First-principles data

According to DD-RSH-CAM, Feᵢ in rutile magnesium fluoride [P4₂/mnm] has a r_min(Fe–F), charge state q = +3 of 1.86 Å and a r_min(Fe–F), charge state q = +1 of 2.01 Å.